Calculated properties

At the TASK level, N_O point defect close to the interface of amorphous Al2O3 on amorphous InGaZn4O7 (at a depth of 6.4 Å in amorphous InGaZn4O7 from interface 1, with 1 Ga, 1 In and 2 Zn nearest neighbors) (remark: one site in one model; a metastable level in HSE06; the glass itself may hold the carrier; the same calculation in HSE06 missed its lab check) shows a thermodynamic charge-state transition energy (0/-1) measured from the valence band top of amorphous InGaZn4O7 of 0.18 eV.

At the HISS level, an O vacancy with 2 of its neighboring O swapped for 2 N, near the a-HfO2/a-InGaZn4O7 interface (0.6 Å into the a-InGaZn4O7 from interface 1) (remark: one site in one model; one charge is only metastable; the glass itself may hold the carrier; the defect moves or rebonds away from this site; a nearby site is lower; a lower state of another sort isn't counted; includes a wider rearrangement of the stack; an unsure charge correction; the same calculation in HSE06 missed its lab check) shows a thermodynamic charge-state transition energy (+6/+5) measured from the valence band top of amorphous InGaZn4O7 of 3.67 eV.